tetragonal dimolybdenum nitride, +2.4% shear strain between [110] and [001] | r2SCAN | avg. NN distance rNN 2.093 Å | min. N–1NN distance 2.093 Å | longest N bond length in the first coordination shell 2.134 Å
1T-niobium diselenide, +3% shear strain between [0001] and [11-20] | r2SCAN+D3(BJ) | avg. NN distance rNN 2.595 Å | min. Nb–1NN distance 2.595 Å | longest Nb bond length in the first coordination shell 2.600 Å
Cd5S4Se (I4/m), +2% uniaxial strain along [001], other dimensions held | r2SCAN | avg. NN distance rNN 2.705 Å | min. S–1NN distance 2.685 Å | longest S bond length in the first coordination shell 2.812 Å
RuMo5Cu2 (P-6m2), on the lattice of RuCo5Cu2 | PBEsol | avg. NN distance rNN 2.435 Å | avg. NN distance at the Mo site (12 neighbors) 2.539 Å
rutile ruthenium dioxide, +4.5% shear strain between [100] and [001] | r2SCAN | avg. NN distance rNN 1.937 Å | min. O–1NN distance 1.937 Å | longest O bond length in the first coordination shell 1.999 Å
C10H8BrN3O2 (P21/m), +2% biaxial strain in the (001) plane, other dimensions held | r2SCAN+D3(BJ) | avg. NN distance rNN 1.202 Å | min. N–1NN distance 1.235 Å | longest N bond length in the first coordination shell 1.433 Å
tin monoxide (Pca21), +3% uniaxial strain along [100], other dimensions held | r2SCAN+rVV10 | avg. NN distance rNN 2.107 Å | min. O–1NN distance 2.107 Å | longest O bond length in the first coordination shell 2.130 Å
MnFePtNi5 (Amm2), +3% uniaxial strain along [100], other dimensions held | PBEsol | avg. NN distance rNN 2.477 Å | min. Pt–1NN distance 2.516 Å | longest Pt bond length in the first coordination shell 2.616 Å
BaSrTiRuO6 (F-43m), +4.5% uniaxial strain along [111], other dimensions held | r2SCAN | avg. NN distance rNN 2.160 Å | min. Ti–1NN distance 1.998 Å | longest Ti bond length in the first coordination shell 1.998 Å
MoSnSe4 (Imm2), on the lattice of ZrSnSe4 | r2SCAN+rVV10 | avg. NN distance rNN 2.567 Å | avg. NN distance at the Mo site (8 neighbors) 2.732 Å
BaCoZnAl (R3m), +4.5% biaxial strain in the (11-20) plane, other dimensions held | r2SCAN | avg. NN distance rNN 2.694 Å | min. Al–1NN distance 2.503 Å | longest Al bond length in the first coordination shell 2.612 Å
Ca3Fe2PbO9 (P-3m1), on the lattice of Ba3Fe2PbO9 | r2SCAN | avg. NN distance rNN 2.066 Å | avg. NN distance at the Ca site (12 neighbors) 2.839 Å
Li8In (I4/mmm), on the lattice of Li8Ag | r2SCAN | avg. NN distance rNN 2.881 Å | avg. NN distance at the In site (12 neighbors) 2.922 Å
WPt3 (P4/mmm), on the lattice of WNi3 | r2SCAN | avg. NN distance rNN 2.519 Å | avg. NN distance at the Pt site (12 neighbors) 2.567 Å
SrPbPI (Pmm2), on the lattice of SrPbPBr | rVV10 | avg. NN distance rNN 2.872 Å | avg. NN distance at the I site (2 neighbors) 3.164 Å
CrMoSi2C4 (P3m1), on the lattice of NbMoSi2C4 | PBEsol | avg. NN distance rNN 1.948 Å | avg. NN distance at the Cr site (4 neighbors) 1.956 Å